{"formula": "gas-phase reaction Ca(thd)2 → Ca(thd) + thd", "case": "thd: 2,2,6,6-tetramethyl-3,5-heptanedionato", "xc": "PBE0-D3(BJ)", "Ca-L bond length in the reactant (L = leaving ligand, bound through O) [Å]": 2.214, "overall Wiberg-Mayer bond order between the leaving ligand and the rest of the complex": 0.33, "sum of Bader atomic charges over the leaving ligand in the reactant [e]": -0.83, "vertical bond dissociation energy, electronic energy only [kJ mol⁻¹]": 561}
{"formula": "the gas-phase reaction Ca(OiPr)2 → Ca(OiPr) + OiPr", "xc": "PBE0-D3(BJ)", "Ca-L bond length in the reactant (L = leaving ligand, bound through O) [Å]": 2.025, "overall Wiberg-Mayer bond order between the leaving ligand and the rest of the complex": 0.35, "relaxed force constant of the dissociating bond [N/m]": 234, "sum of Bader atomic charges over the leaving ligand in the reactant [e]": -0.82, "vertical bond dissociation energy, electronic energy only [kJ mol⁻¹]": 396}
{"formula": "gas-phase reaction Ca(dmap)2 → Ca(dmap) + dmap", "case": "dmap: 1-dimethylamino-2-propoxo", "xc": "PBE0-D3(BJ)", "Ca-L bond length in the reactant (L = leaving ligand, bound through O) [Å]": 2.128, "Ca-L bond length in the reactant (L = leaving ligand, bound through N) [Å]": 2.514, "overall Wiberg-Mayer bond order between the leaving ligand and the rest of the complex": 0.38, "sum of Bader atomic charges over the leaving ligand in the reactant [e]": -0.80, "vertical bond dissociation energy, electronic energy only [kJ mol⁻¹]": 477}